- reaction Cu(acac)2* → Cu(acac)* + acac* on Al-terminated θ-CuAl2(001) precovered with 1.6 acac per nm², 1.83 nm² cell, acac: acetylacetonate: r²SCAN+rVV10//rev-vdW-DF2 (remark: the same calculation in rev-vdW-DF2 missed its lab check on clean surfaces' barriers; the barrier may be far too high, as the path may not begin at the reactant's lowest pose; the saddle has no imaginary mode on a rigid slab; the surface itself rearranges; the clean surface's value is doubtful; it binds differently on the clean surface) ΔΔE_TS (covered − clean, each vs. gas phase) 0.58 eV
- bare (-111) surface of monoclinic ZrO2, surface O atom (bonded to 2 Zr, and to Zr of the adsorbate; 0.1 Å above the adsorbate-free surface's top heavy atom) beside reacted Zr(NMe2)4 (split into C6H18N3Zr (on O and Zr) and C2H6N (on Zr)), coverage 0.75 per nm²: r²SCAN ΔSCF on r²SCAN+rVV10 geometries (remark: its lab check passed, but had no case like this; other products may be lower) O 1s binding energy (referenced to the vacuum level of the adsorbate-free surface, calibrated to one measured line) 534.99 eV, O 1s relative binding energy (substrate line set to zero) -0.16 eV, initial-state contribution to the O 1s core-level shift relative to the substrate peak -0.23 eV, relaxation contribution to the O 1s chemical shift with respect to the substrate peak 0.07 eV
- NH2 adsorbed on CH2CHCHCH2-precovered Ru(0001) with 2.0 CH2CHCHCH2 per nm², 1.02 nm² cell: r²SCAN+rVV10//rev-vdW-DF2 (remark: the same calculation in rev-vdW-DF2 missed its lab check on clean surfaces) energy of formation from NH3(g) and H2(g) -0.65 eV, ΔΔE_ads vs. clean surface (positive = weaker binding) 0.17 eV
- wurtzite AlN (space group P63mc), O on N's site next to a vacancy of Al, charge 0, spin 1, about Cs symmetry, nucleus: Al with 4 N at 1.88 to 1.89 Å, 1.88 Å from the atom with the most spin, mean of 2 alike: r²SCAN on HSE06 geometries (remark: the isotropic part lacks core polarization) isotropic component of the aluminum-27 hyperfine interaction -11.8 MHz, ²⁷Al dipolar hyperfine coupling b (A∥ = a_iso + 2b) 0.68 MHz